1. strontium dioxide (SrO2) (space group C2/c): r2SCAN meta-GGA net moment 0.00 μB/atom
2. SrPbBr2F2 (space group P4mm): HSE06 hybrid DFT volume 22.6 Å³/atom
3. MgBa2AsP (space group C2/m): r2SCAN meta-GGA theoretical band gap 0.99 eV
4. ZnInAsSe (space group R3m): r²SCAN+rVV10 energy of the cheapest swap of two unlike atoms 0.24 eV
5. Ca4ZnO5 (space group R-3m), (10-110) surface, against: CdTe: band alignment (HSE06, as a correction to r²SCAN+rVV10) barrier for electrons from CdTe by HSE06 at the most stable face 3.94 eV, barrier for holes from CdTe by HSE06 at the most stable face -0.53 eV, limiting barrier from CdTe by HSE06 -0.53 eV
6. TiLa3O (space group Pm-3m): r²SCAN+rVV10 largest atomic moment 1.92 μB, magnetisation 0.00 T, size of the spin polarisation at Fermi level 0.00 %, lead of parallel spins over the best other order -127 meV per magnetic atom
7. σ-Rh4Ta11: r2SCAN meta-GGA bulk modulus 237 GPa
8. Y8As4S3 (space group C2/m), (001) surface: r2SCAN meta-GGA surface energy 0.73 J/m2
9. Ba24Ge7TaO40 (space group I-4m2): r2SCAN meta-GGA (remark: the magnetic order is undecided) net moment 0.01 μB/atom
10. Cu8FeGa7O16 (space group P1): HSEsol (remark: the magnetic order is undecided) largest atomic moment 3.75 μB, magnetisation 0.16 T, lead of parallel spins over the best other order 0.0 meV per magnetic atom
11. Sc2GeP (space group Cmcm): HSE06 hybrid DFT density 4.24 g/cm³, energy above competing phases 8 meV/atom
12. Hf4CN (space group I41md): DFT (PBEsol) bulk modulus 195 GPa